First-principles data

## ScPdSi (P-6m2), (11-20) surface, 10.6 Å film
r2SCAN+SOC results
remark: doubtful: the cells may differ in a second way, such as a distortion that only some of them made, so their differences needn't come from the stated change
workfunction: 4.18 eV

## Zn5TiZr4 (P4/mmm), (110) slab, film thickness 6.9 Å
r²SCAN results
workfunction: 4.14 eV

## Zr4GeSi (P4/mcc), (101) surface, 8.3 Å film
LDA results
workfunction: 3.69 eV

## Sn4AuNi (P21/c), (001) slab, film thickness 13.2 Å
PBEsol results
workfunction: 4.32 eV

## Ni2Pt2Co (R3m), (11-20) slab, film thickness 9.2 Å
BEEF-vdW results
workfunction: 4.98 eV

## SnTe5, (100) film, about 11 Å thick, with Se for the outermost Te
LDA results
workfunction: 5.68 eV

## ZnRu4V3 (R-3m), (11-20) slab, film thickness 10.5 Å
r²SCAN results
workfunction: 4.86 eV

## GaAuMg6 (I4/mmm), (100) slab, film thickness 7.4 Å
r2SCAN+D3(BJ) results
workfunction: 3.87 eV

## NbSiSb (P4/nmm), (100) slab, film thickness 5.4 Å
AM05 results
workfunction: 4.18 eV

## WRu2Si, (110) film, about 8 Å thick (on the ordered crystal's own axes)
LDA results
workfunction: 4.96 eV

## CdPSe2S, substitutional Br impurity at the Se site in a sheet, sublattice concentration 1/12
PBEsol results
remark: doubtful
workfunction: 5.27 eV

## Ga2Ca2Sr (P4/mbm), (101) slab, film thickness 7.7 Å
PBEsol results
workfunction: 2.90 eV

## LaIrSbO (P4/nmm), (100) surface, 12.6 Å film
PBEsol results
workfunction: 3.55 eV

## Ga2ScLa (Fm-3m), (110) slab, film thickness 10.0 Å
LDA results
workfunction: 3.50 eV

## Hf2Ti2SnS10, As substituting for S (next to 1 Sn and 2 Ti) in a sheet, 1 in 30
r²SCAN results
remark: doubtful
workfunction: 6.33 eV

## ZnAgAu2 (P4/mmm), (110) slab, film thickness 8.5 Å
r2SCAN+D3(BJ) results
workfunction: 4.58 eV

## Au6RhZr2 (C2/m), (010) slab, film thickness 5.8 Å
r²SCAN results
workfunction: 4.58 eV

## SnInPt2Ba (P21/m), (010) slab, film thickness 9.3 Å
r²SCAN results
workfunction: 3.56 eV

## AlFe5V4 (P4/mmm), (110) slab, film thickness 8.0 Å
r2SCAN+rVV10 results
remark: doubtful
workfunction: 4.70 eV

## Zn2PdTa (P4/mmm), (110) slab, film thickness 4.1 Å
r²SCAN results
remark: doubtful: the k-mesh, or the interpolation on it, may be too coarse
workfunction: 4.32 eV

## Mo3V (Immm), (010) slab, film thickness 4.4 Å
r2SCAN+SOC results
workfunction: 4.47 eV

## Au3GeSb (P-1), (010) slab, film thickness 12.4 Å
vdW-DF2 results
workfunction: 4.84 eV

## Sn6Mn6Hf (P6/mmm), (10-11) slab, film thickness 8.2 Å
r²SCAN results
remark: doubtful
workfunction: 4.40 eV

## InCu2Pd3 (Cmmm), (010) slab, film thickness 6.2 Å
PBEsol results
workfunction: 4.75 eV

## MoZnF6 (R-3), (11-20) slab, film thickness 10.4 Å
PBEsol results
workfunction: 5.58 eV

## Ti7Rh (Immm), (100) surface, 7.7 Å film
HSE06 results
workfunction: 3.48 eV

## TaPtZn2 (P4mm), (110) surface, 8.0 Å film
PBEsol results
workfunction: 4.56 eV

## Au5Hf (Cmmm), (010) slab, film thickness 6.0 Å
HISS results
workfunction: 5.05 eV

## MgB2, (10-11)-oriented film, ≈11 Å thick, Mg → Sc substitution at the outermost Mg sites
r²SCAN results
workfunction: 3.71 eV

## Zr2O (P-3m1), (11-20) slab, film thickness 4.9 Å
LDA results
workfunction: 2.58 eV

## Ru3MoSi2, (110)-oriented film, thickness t ≈ 8 Å (ordered-cell indices)
HSE06 results
workfunction: 4.78 eV

## AlIn4Mg5 (P4/mmm), (110) slab, film thickness 6.8 Å
PBEsol results
workfunction: 3.90 eV